formula & symmetry & case & functional & calculated Eg^dir [eV] \\
\hline
ordered AlAs0.5Sb0.5 & R3m & - & PBEsol & 0.445 \\
YSc2Al3N6 & C2/m & - & HSE06 & 1.831 \\
YScGa2N4 & Cm & - & PBEsol & 1.291 \\
ordered W0.5Mo0.5O3 & P4/n & (001) plane strained biaxially by +0.5% & HSE06@PBE & 2.022 \\